Computed values

As2 Ca1 La2(100) surface [P4/mbm], slab thickness = 8.0 Å; DFT-PBEsol; density of states N(E) averaged over approximately E_F ± 0.2 eV: 1.024 states/eV per atom
Pt1 Ru2 Ti3 [P4/mmm]; r2SCAN+SOC (remark: doubtful: it includes the strain energy of another functional's geometry); formation energy: -0.8 eV per atom
Sr2OsH6 [Fm-3m], (110) surface, 5.3 Å film; r2SCAN+SOC; ionisation energy: 3.5 eV
Al4 Ca1 Mg8 [C2/m]; DFT-PBEsol; density of states N(E) averaged over approximately E_F ± 0.4 eV: 0.404 states/eV per atom
Cu3 Pd7 [C2/m]; r2SCAN+SOC; density of states N(E) averaged over approximately E_F ± 0.4 eV: 0.966 states/eV per atom
Te4 V1 [Cccm]; r2SCAN+D3(BJ); calculated gap between the highest occupied and lowest unoccupied levels: 0.000 eV
BeCuSeTe [Cc]; rSCAN; density of states N(E) averaged over approximately E_F ± 0.4 eV: 0.543 states/eV per atom; E_mix (ref. Be2SeTe and Cu2SeTe, both I-42d): 45.63 meV atom⁻¹
O6 Pb1 Ru2 Zr1 [R3], neutral lead vacancy (V(Pb)), 40-site supercell; DFT (r2SCAN); density of states N(E) averaged over approximately E_F ± 0.4 eV: 0.402 states/eV per atom; spin polarization around the Fermi energy: -80.30 %; total magnetization of the cell: 10 μB; maximum local spin moment: 0.911 μB
Po1 Y1 [Fm-3m]; LDA+SOC; calculated E_g: 0.0 eV
Cs2 Hg2 Sn1 Te4 [C2/m]; hybrid DFT (HSE06); calculated E_g: 0.8 eV
Bi1 Sb1 Ti2 Zr2 [I4mm]; DFT-PBEsol; lowest zone-center optical phonon frequency (negative if imaginary): 74.32 cm-1
Ba1 Cu1 Zn2(11-20) surface [R-3m], slab thickness = 6.4 Å; PET-OMAD-S (machine-learned potential); E_surf: 0.7 J/m^2